First-principles data

uranium trioxide (UO3) (space group Cmmm, No. 65)
functional: r2SCAN
formation energy from the elements: -3.16 eV/atom
expt.: UO3 (orthorhombic): formation enthalpy = -1223.8 kJ/mol (298 K)

Li5Nd4LuSe2S8 (space group P1)
functional: r2SCAN
formation energy from the elements: -2.00 eV/atom

cubic perovskite strontium ferrate(IV) (space group Pm-3m, No. 221)
functional: r2SCAN
formation energy from the elements: -2.28 eV/atom

Heusler LiRhGa2
functional: PBE
formation energy from the elements: -0.54 eV/atom

LiVN2 (space group P4/nmm)
functional: HSE06
formation energy from the elements: -0.93 eV/atom

sulvanite-type copper tantalum telluride
functional: HSEsol
formation energy from the elements: -0.37 eV/atom

TlAg3Te2 (space group C2/m, No. 12)
functional: PBE
formation energy from the elements: -0.15 eV/atom

K2RuSbO6 (space group R-3, No. 148)
functional: r2SCAN
formation energy from the elements: -1.56 eV/atom

FeNiAs4 (space group P2/m)
functional: r2SCAN
formation energy from the elements: -0.22 eV/atom

SmZn2Al2 (space group I4/mmm, No. 139)
functional: r2SCAN
formation energy from the elements: -0.50 eV/atom

GdBiSb4 (space group P21/m, No. 11)
functional: r2SCAN
formation energy from the elements: -0.41 eV/atom

Ba2Ca2Fe4O9 (space group P4/mmm, No. 123)
functional: r2SCAN
formation energy from the elements: -2.31 eV/atom